First-principles data

- h-boron nitride (P63/mmc, No. 194), magnesium substituting for boron (Mg_B), at the measured lattice, charge +1, spin 1, about C3v symmetry, nucleus: B with 3 N at 1.44 Å, 3.75 Å from the atom with the most spin, mean of 6 alike: DD-PBE0 on HSE06 geometries a_iso(¹¹B) 1.43 MHz, b(¹¹B) (A∥ = a + 2b) 0.48 MHz, nuclear quadrupole coupling constant of ¹¹B 3.75 MHz, local spin population from Voronoi analysis 0.003 electrons